Calculated properties

Pt [Fm-3m], Cu on Pt's site at the 1/2⟨110⟩ 60° dislocation, Burgers vector 1/2⟨110⟩, line along ⟨110⟩, glide plane (111), one defect per 8.3 Å of line | DFT (PBEsol) | distance from Cu to its nearest atom (at the core) 2.54 Å | Löwdin charge of Cu (at the core) 0.50 e | distance of its best site from the core's centre 0.4 Å | excess Voronoi volume of its best site in the clean core -1.1 %